formula, symmetry, case, method, result
Ba2AuSn3, Fmmm, "Pd atom occupying an Au lattice site, 1 out of 4", r2SCAN meta-GGA, "lattice constant a 9.584 Å; length of lattice vector b 10.13 Å; lattice constant c 16.61 Å; ⟨d_NN⟩ (dopant site, 3-fold coordination) 2.633 Å; relative change in mean atomic volume -0.662 %"
UO2Cl, -, ultrathin sheet, DFT (PBEsol), lattice constant a 3.922 Å; length of lattice vector b 4.111 Å; mean nearest-neighbour distance 2.260 Å; thickness between the outermost atoms 7.116 Å; mean Cl–neighbor distance (3 nearest neighbors) 2.804 Å
chalcopyrite AGSe, I-42d, "Re atom occupying an Ag lattice site, x_Re = 25%", r2SCAN meta-GGA, "lattice constant a 5.975 Å; lattice constant c 11.26 Å; ⟨d_NN⟩ (dopant site, 4-fold coordination) 2.380 Å; relative change in mean atomic volume 0.970 %"
Pt2Ag, P2_1/m, -, r2SCAN meta-GGA, lattice constant a 8.123 Å; length of lattice vector b 2.782 Å; lattice constant c 8.389 Å; mass density 17.45 g/cm³; mean nearest-neighbour distance 2.758 Å; conventional unit-cell parameter β 90.61 deg
1T-vanadium disulfide, -, "Mo atom occupying a vanadium lattice site, 1 out of 9", r²SCAN+D3(BJ), "lattice constant a 3.218 Å; lattice constant c 5.769 Å; ⟨d_NN⟩ (dopant site, 6-fold coordination) 2.428 Å; relative change in mean atomic volume -0.551 %"
KH2CoPO5, Pmn21, "As substituting for P, 1 in 4", r2SCAN meta-GGA, "lattice constant a 5.608 Å; length of lattice vector b 8.288 Å; lattice constant c 4.790 Å; ⟨d_NN⟩ (dopant site, 4-fold coordination) 1.698 Å; relative change in mean atomic volume 1.678 %"
LaScCu4, Cmmm, "Co atom occupying a Cu lattice site, 1 out of 16", r2SCAN meta-GGA, "lattice constant a 4.228 Å; length of lattice vector b 7.319 Å; lattice constant c 6.938 Å; ⟨d_NN⟩ (dopant site, 7-fold coordination) 2.628 Å; relative change in mean atomic volume -0.519 %"
ordered W0.875Mo0.125, P-4m2, -, DFT (PBEsol), lattice constant a 5.036 Å; lattice constant c 5.014 Å
Ti2W3N5, P-6m2, "O atom occupying a N lattice site (site 2 of 3), 1 out of 20", r2SCAN meta-GGA, "lattice constant a 2.863 Å; lattice constant c 14.04 Å; ⟨d_NN⟩ (dopant site, 6-fold coordination) 2.190 Å; relative change in mean atomic volume 0.084 %"
Ti2IrCo2PtAl2, P-4m2, -, r2SCAN meta-GGA, lattice constant a 4.263 Å; lattice constant c 6.035 Å
KNaPdSe2, Cmc2_1, -, r2SCAN meta-GGA, lattice constant a 3.770 Å; length of lattice vector b 11.47 Å; lattice constant c 11.60 Å
MnCo2Ge, Fm-3m, "Pt atom occupying a Mn lattice site, 1 out of 8", DFT (PBEsol), "lattice constant a 5.684 Å; ⟨d_NN⟩ (dopant site, 8-fold coordination) 2.489 Å; relative change in mean atomic volume 1.667 %"